Calculated properties

Q: What does MS-B86bl give for Al3InTi2 (space group Cmmm, #65)?
A: The calculated band gap is 0.00 eV.

Task: estimate the HISS result for MgCdHg2S4 (space group I-42m).
Answer: calculated smallest direct gap 2.166 eV, hole mass (harmonic mean over directions) 0.403 m_e, shear modulus (Hill average) 19.70 GPa, Young's modulus (Hill average) 53.61 GPa, elastic constant C11 79.96 GPa and elastic constant C12 57.62 GPa